At the DFT (PBEsol) level, TaNbN2 (Imm2) (+2.4% biaxial strain in the (001) plane, other dimensions held) shows a density of states N(E) averaged over approximately EF ± 0.2 eV of 0.058 states/eV per atom, a strain-induced change in total energy of 31.45 meV/atom and a mean biaxial stress (tension positive) of 19.03 GPa.
At the hybrid DFT (HSE06) level, LaRuMnSi2 (No. 119) shows a density of states N(E) averaged over approximately EF ± 0.4 eV of 0.290 states/eV per atom, a spin polarization near the Fermi level of 15.89 % and a largest atomic spin magnetic moment of 3.710 μB.
At the DFT (r2SCAN) level, MoIrAu (No. 11) (same cell size and shape as MoIrNi) shows a bulk modulus K of 529 GPa.
At the DFT (PBEsol) level, Fe3In (Pm-3n) shows an atomic volume of 13 Å³ per atom.
At the PET-OMat-S (machine-learned potential) level, Ge5Si4C3 (Pm) shows a formation energy of 0.4 eV per atom.
According to hybrid DFT (HSE06), UBi2O6 (P-3m1) has a calculated energy band gap of 2.7 eV.
According to MACE-MPA-0 (machine-learned potential), W2Ir4CuNi (No. 129) has a formation energy of -0.2 eV per atom.
At the WC level, Pb2CdSn3S6 (No. 12) (remark: doubtful) shows an average electron effective mass of 0.16 m_0.
According to r2SCAN+D3(BJ), WSeTe (No. 164) has a density of 9.443 g/cc, a nearest-neighbor distance averaged over all atoms of 2.628 Å, a lattice parameter a of 3.411 Å, a c of 27.26 Å and an average nearest-neighbor distance at the 6-coordinate W site of 2.628 Å.
According to HSE06+D3, C2Cl4N3P (No. 63) (1.5 GPa) has a calculated Eg (direct) of 4.801 eV and a hole conductivity effective mass (directional harmonic mean) of 1.494 m_0.
According to PBEsol+DMFT, TiOsPb (No. 63) has a largest paramagnetic-state d-shell local moment at long times of 0.160 μB, a largest instantaneous d-shell moment m_inst of 1.576 μB and a quasiparticle mass enhancement factor m*/mb of 1.138.
At the BLYP+D3 level, ordered K1.5Rb1.5H2F (No. 5) shows a hole conductivity effective mass (directional harmonic mean) of 1.540 m_0.
According to DFT (r2SCAN), Cr3Te4 (R-3) (on the lattice of Mo3Te4) has a C33 of 19.82 GPa, a C44 of 14.23 GPa, a Poisson's ratio (Voigt–Reuss–Hill average) of 0.162, a longitudinal wave velocity of the polycrystalline aggregate of 2.026 km/s, a polycrystalline transverse sound velocity of 1.287 km/s and an elastic Debye temperature θD of 141.5 K.
According to OFR2, Ca2VCrF10 (No. 2) (6 GPa) has a magnetic moment of 0.4 μB/atom.
According to MACE-MPA-0 (machine-learned potential), VPt2SSe5 (P3m1) (remark: doubtful: it includes the strain energy of another functional's geometry) has a formation energy of -0.4 eV per atom.
At the DFT (r2SCAN) level, V3AuN (No. 123) (same cell size and shape as Mn3AuN) shows a density of states N(E) averaged over approximately EF ± 0.4 eV of 0.863 states/eV per atom.
According to DFT (r2SCAN), CdHgSe2 (P4/mmm) (at 1.5 GPa) has a density of states N(E) averaged over approximately EF ± 0.4 eV of 0.368 states/eV per atom.
At the HSE06+BSE level, Na4AlGaF10 (C2/m) (+1.8% shear strain between [100] and [010]) shows a lowest direct exciton binding energy of 2.255 eV, an EX (lowest bright state) of 6.435 eV, an optical absorption threshold at 10 per micron of 6.320 eV, an optical reflectivity at a wavelength of 589 nm of 2.981 % and a n(589 nm) of 1.417.
According to SevenNet-0 (machine-learned potential), D022 VPt3 (+2.4% (001) biaxial strain, out-of-plane dimension fixed) has a strain-induced change in total energy of 27.90 meV/atom and a mean biaxial stress (tension positive) of 11.57 GPa.
According to GW (G₀W₀@r2SCAN), Nb2MoO8 (No. 35) (7.5 GPa) has a calculated energy band gap of 2.5 eV.
According to DFT (r2SCAN), ordered Mg0.25Cd0.25Hg0.5S (No. 160) has a density of 5.516 g/cc, a nearest-neighbor distance averaged over all atoms of 2.517 Å, a lattice parameter a of 4.143 Å, a c of 40.48 Å and an average nearest-neighbor distance at the 4-coordinate S site of 2.536 Å.
According to hybrid DFT (HSE06), Hf3TaAl2C2 (No. 164) (P-3m1 ordering, 17% unlike pairs) (remark: doubtful: it includes the strain energy of another functional's geometry) has an E − E(P3m1 ordering) of 0.587 meV/atom.
At the AM05 level, MgPb3Sn2S6 (No. 156) ((0001) biaxial strain, ε = -1.5%) shows a calculated energy band gap of 0.0 eV.
According to DFT (PBEsol), ScGaAl2N4 (Pm) (Pm order with 62% unlike pairs) has an energy relative to the Pm ordering with 46% unlike pairs of -13.74 meV/atom.
At the B1WC level, Rb3CoH6 (No. 225) ((111) biaxial strain, ε = +2.4%) shows a calculated energy band gap of 3.8 eV.
At the PBEsol+DMFT level, NbMo2Ni (No. 166) shows a largest paramagnetic-state d-shell local moment at long times of 0.116 μB, a largest instantaneous d-shell moment m_inst of 1.778 μB and a quasiparticle mass enhancement factor m*/mb of 1.208.
At the optB86b-vdW+SOC level, Fe13CoIr2 (P4/mmm) shows a magnetic moment of 2.2 μB/atom.
According to BEEF-vdW, Mn2Pd4InSn (R-3m) (spins alternating (10-10) planes) has an atomic volume of 17 Å³ per atom.
According to DFT (PBEsol), ordered Ge0.2Si0.8C (No. 156) (same cell size and shape as SnSi4C5) has a bulk modulus K of 161 GPa.
At the HSE06+D3 level, Sb4As2TeS3 (Cm) (+0.8% uniaxial strain along [010]) shows a maximum first-shell bond length around antimony of 2.817 Å and a mean transverse normal strain of -0.319 %.
At the hybrid DFT (HSE06) level, AcInOTe2 (No. 129) shows a calculated energy band gap of 1.0 eV.
At the DFT (r2SCAN) level, Ga5AlN2As4 (Cm) (-1.5% uniaxial strain along [001]) shows an atomic volume of 18 Å³ per atom.